Calculated properties

When an In atom (bonded to 5 O at 2.03 to 2.25 Å) in amorphous InGaZnO4 of low density (5.24 g/cm³) (defect-free, quenched sample 7) is calculated with r2SCAN with semicore states (remark: such values missed their lab check, which had only other elements; a learned potential made the glass), the ¹¹⁵In quadrupolar coupling constant C_Q is -284 MHz. We ran LAK on r2SCAN geometries on an In atom (bonded to 6 O; 3.42 Å from the defect) at an O vacancy holding one H (charge +1; as H on metal; the missing O was bonded to 4 In; nearest metals In at 2.2 Å, In at 2.2 Å, In at 2.3 Å, In at 2.3 Å and In at 3.4 Å) in amorphous 10:1:1 indium-gallium-zinc oxide (remark: such values missed their lab check, which had only other elements; a learned potential made the glass) and found that its ¹¹⁵In quadrupolar coupling constant C_Q is 132 MHz. When an In atom (bonded to 6 O; 3.70 Å from the defect) at an O vacancy (charge +2; the missing O was bonded to 2 In and 2 Zn; nearest metals Zn at 1.9 Å, In at 2.2 Å, In at 2.3 Å, Zn at 2.6 Å and Ga at 3.2 Å) in amorphous In-Ga-Zn oxide (In:Ga:Zn = 5:1:6) is calculated with HSE06 on r2SCAN geometries (remark: such values missed their lab check, which had only other elements; a learned potential made the glass), the ¹¹⁵In quadrupolar coupling constant C_Q is -143 MHz. We ran LAK on r2SCAN geometries on an In atom (bonded to 5 O at 2.06 to 2.30 Å) in amorphous indium zinc oxide with an atomic In:Zn ratio of 2:1 (melt-quench model no. 1, without defects) (remark: such values missed their lab check, which had only other elements; a learned potential made the glass) and found that its ¹¹⁵In quadrupolar coupling constant C_Q is 162 MHz. When an In atom (neighbours O at 2.19, 2.21, 2.21, 2.22 and 2.23 Å; H at 1.78 Å; nearest metal In at 3.11 Å; 1.78 Å from the defect) at an O vacancy holding one H (charge -1; as H on metal; the missing O was bonded to 3 In and 1 Ga; nearest metals Ga at 1.3 Å, In at 1.7 Å, In at 2.6 Å, In at 2.6 Å and In at 3.7 Å) in amorphous In-Ga oxide (In:Ga = 3:1) is calculated with LAK on r2SCAN geometries (remark: such values missed their lab check, which had only other elements; a learned potential made the glass; metals trap two of the electrons, and in HSE06 such forms are almost never as stable as charge +1), the ¹¹⁵In quadrupolar coupling constant C_Q is -265 MHz and the EFG asymmetry parameter η is 0.34. When an In atom (bonded to 5 O; 3.82 Å from the defect) at interstitial H (charge -1; as H on metal; nearest metals Ga at 1.6 Å, Ga at 2.4 Å, Zn at 2.5 Å, Zn at 3.0 Å and In at 3.5 Å) in amorphous 2:2:1 indium-gallium-zinc oxide is calculated with r²SCAN (remark: such values missed their lab check, which had only other elements; a learned potential made the glass; usually not the lowest form at this charge; includes a lasting rearrangement of the glass), the ¹¹⁵In quadrupolar coupling constant C_Q is -200 MHz and the EFG asymmetry parameter η is 0.65. When an In atom (bonded to 6 O at 2.06 to 2.31 Å) in amorphous In2O3 (defect-free, quenched sample 3) is calculated with r²SCAN (remark: such values missed their lab check, which had only other elements; a learned potential made the glass), the ¹¹⁵In quadrupolar coupling constant C_Q is 279 MHz and the EFG asymmetry parameter η is 0.63. We ran r²SCAN on an In atom (neighbours O at 2.17, 2.21, 2.24, 2.25 and 2.26 Å; H at 1.85 Å; nearest metal Ga at 3.20 Å; 1.85 Å from the defect) at an O vacancy holding one H (charge -1; as H on metal; the missing O was bonded to 4 In; nearest metals Ga at 1.7 Å, In at 1.7 Å, In at 1.8 Å, In at 3.2 Å and Zn at 3.6 Å) in amorphous 4:1:1 indium-gallium-zinc oxide (remark: such values missed their lab check, which had only other elements; a learned potential made the glass; it may ionize in a larger cell; metals trap two of the electrons, and in HSE06 such forms are almost never as stable as charge +1) and found that its ¹¹⁵In quadrupolar coupling constant C_Q is 168 MHz and its EFG asymmetry parameter η is 0.72.